Simulation summary

| crystal | symmetry | system | functional | ⟨d$_{NN}$⟩ [Å] | vertical distance between the film's topmost and bottommost nuclei [Å] | closest atom–atom distance [Å] |
|---|---|---|---|---|---|---|
| InAlS2 | Ima2 | (010) surface, 13.5 Å film | HSE06 | 2.350 | 12.00 | 2.131 |